DFT results

With DFT-PBEsol, we obtain for IrCo4Ni3 (C2/m) a ΔEf of 0.04 eV atom⁻¹.
With PET-OMat-S (machine-learned potential), we obtain for Sr2CaCoS6 (P21/c) a ΔEf of -1.18 eV atom⁻¹.
With PET-MAD-S 1.6 (machine-learned potential), we obtain for Y2ScInP4 (I-4m2) a ΔEf of -1.30 eV atom⁻¹.
Calculations on AgCo5Al6 (Cmmm) with DFT-PBEsol yield a ΔEf of -0.47 eV atom⁻¹.
Calculations on CoCu2Sn4 (C2/m) with DFT (LDA) (remark: doubtful: it includes the strain energy of another functional's geometry) yield a ΔEf of 0.02 eV atom⁻¹.
Calculations on RbZnInCl6 (P312) with hybrid DFT (HSE06) (remark: doubtful: it includes the strain energy of another functional's geometry) yield a ΔEf of -1.44 eV atom⁻¹.
Calculations on Fe3AlB4 (Pmmm) with PET-OMat-S (machine-learned potential) yield a ΔEf of -0.28 eV atom⁻¹.
Calculations on Cr6SnPb (Pm-3) with RPA@r2SCAN yield a ΔEf of 0.32 eV atom⁻¹.